With DLPNO-CCSD(T)/CBS//B3LYP-D4 plus ωB97M-V/SMD solvation with no outer waters, we obtain for the aqueous equilibrium [NbOF3(OH)(H2O)]⁻ + HF ⇌ [NbOF4(H2O)]⁻ + H2O (remark: not checked against measurements, and ωB97M-V/SMD's mean absolute error on binding constants is 8.1 log units) a log10 of the equilibrium constant at 25 °C of 8.4. Calculations on an O atom (bonded to 3 In and 1 Zn at 1.95 to 2.36 Å) in amorphous oxide with a metal composition of In:Ga:Zn = 3:1:2 (defect-free quenched configuration #4) with r²SCAN with semicore states (remark: such values missed their lab check; a learned potential made the glass) yield a quadrupole coupling C_Q of ¹⁷O of 3.30 MHz. With ωB97M-V//PBE0-D3(BJ), we obtain for the gas-phase reaction Ba(thd)2 → Ba(thd) + thd (thd: 2,2,6,6-tetramethyl-3,5-heptanedionato) (remark: not checked against measurements) a bond dissociation enthalpy at 298 K of 487.6 kJ/mol, a Gibbs energy of reaction at 298 K and 1 bar of 425 kJ/mol, a Gibbs energy of reaction at 500 K and 1 bar of 378 kJ/mol and a Gibbs energy of reaction at 700 K and 1 bar of 331 kJ/mol. Calculations on an H atom (neighbours In at 1.94 Å (which has 4 O), In at 1.96 Å (5 O); nearest O at 2.64 and 2.67 Å) at an O vacancy holding two H (charge +2; as one H on metal and a hydroxyl; the missing O was bonded to 4 In; nearest metals In at 2.0 Å, In at 2.1 Å, In at 2.7 Å, In at 2.8 Å and In at 3.8 Å) in amorphous In2O3 with LAK on r²SCAN geometries (remark: such values missed their lab check, which had only other elements; a learned potential made the glass) yield a quadrupole coupling C_Q of ²H of 0.054 MHz and a field-gradient asymmetry η of 0.19. With r²SCAN-D4//ωB97X-D3(BJ), we obtain for the gas-phase dissociative electron attachment e⁻ + Ti(OiPr) → Ti⁻ + OiPr (remark: not checked against measurements; a ground state's spin is unsure) a thermochemical threshold energy at 0 K of 3.79 eV. Calculations on a boron-on-silicon substitution in alpha-quartz silica [P3_221] (charge 0, spin 1/2, about C1 symmetry, nucleus: Si with 4 O at 1.61 to 1.62 Å, 3.54 Å from the atom with the most spin) with r²SCAN on HSE06 geometries yield a net spin on the atom (in its Voronoi cell) of 0.000 electrons. Calculations on the Zn + Ta system (two neutral atoms in free space) (lowest electronic state found, interaction energy divided by the bare nuclear Coulomb repulsion) with scalar-relativistic r²SCAN (remark: not checked against measurements; lacks spin-orbit coupling, which matters here) yield a screening function (1.6 Å apart) of 0.000577, a screening function (1.8 Å apart) of 0.000272, a screening function (2 Å apart) of 0.000106, a screening function (2.2 Å apart) of 1.2e-05, a screening function (2.4 Å apart) of -3.29e-05 and a screening function (2.6 Å apart) of -4.79e-05. Calculations on Cl atom loss from gaseous CCl2I2 to form CClI2 with ωB97M-V//ωB97X-D3(BJ) (remark: not checked against measurements) yield a bond dissociation energy at 0 K of 2.87 eV. With PBE0-D3(BJ), we obtain for the gas-phase reaction Zr(NCO)(OMe)3 → Zr(OMe)3 + NCO a Zr-N distance to the leaving ligand in the reactant of 2.078 Å, a total Wiberg-Mayer bond order to the leaving ligand of 0.72, a relaxed force constant of the bond that breaks of 259 N/m, a Bader charge on the leaving ligand in the reactant of -0.73 e and an electronic dissociation energy to unrelaxed fragments of 535 kJ/mol. With HSE06-D3(BJ)//r²SCAN+rVV10, we obtain for the reaction N-H* + HfCl4 → N-HfCl3* + HCl (first ligand exchange) on β-Si3N4(10-10) surface with 4.5 NH2/nm² and 4.5 NH/nm² (1.32 nm² surface cell) (remark: r2SCAN+rVV10 missed its lab check on barriers) an activation barrier (from the adsorbed state) of 0.47 eV, a transition-state energy (relative to the separated reactants) of -1.87 eV, a reverse barrier (from the adsorbed products) of 0.39 eV and an overall barrier (largest rise from any state to a later one, desorption included) of 1.60 eV. Calculations on gaseous CBrI2 (name: bromodiiodomethyl radical) with ωB97M-V without VV10//ωB97X-D3(BJ) yield a dipole moment of 0.32 D. With RPBE, we obtain for an ordered alloy with N on 1 of 16 C sites in C [Fd-3m] (neutral C15N cell of symmetry R3m) (remark: may be of another magnetic state) a mean lattice constant a (of the host's cell) of 3.609 Å, a mean cell angle α (of the host's cell) of 88.78 degrees, a mean cell angle β (of the host's cell) of 91.22 degrees and a mean cell angle γ (of the host's cell) of 91.22 degrees.